Cu1 Fe2 Zr3 (Cmmm) / AM05 (remark: doubtful: it includes the strain energy of another functional's geometry) / formation energy from the elements -0.16 eV per atom
Cd3 Hg3 Se2 Te6 Zn2 (P1) / r2SCAN meta-GGA / formation energy from the elements -0.44 eV per atom
Au1 Ni1 S2 (C2/c) / RPA@r²SCAN / formation energy from the elements -0.26 eV per atom
Cr1 Mn1 O8 Sb2 (Cmmm) / TM (remark: doubtful: it includes the strain energy of another functional's geometry) / formation energy from the elements -1.76 eV per atom
Au2 Ga1 Sc3 (P4/mmm) / HSE06 hybrid DFT (remark: doubtful: it includes the strain energy of another functional's geometry) / formation energy from the elements -0.79 eV per atom
Cd3 S3 Se1 Zn1 (P4/mmm) / r2SCAN meta-GGA / formation energy from the elements -0.63 eV per atom
Ag3 K1 Li1 Na1 P2 (R3m) / vdW-DF-cx / formation energy from the elements -0.27 eV per atom
Bi1 O6 Sb1 Sr2 (C2/m) / DFT (PBEsol) / formation energy from the elements -2.16 eV per atom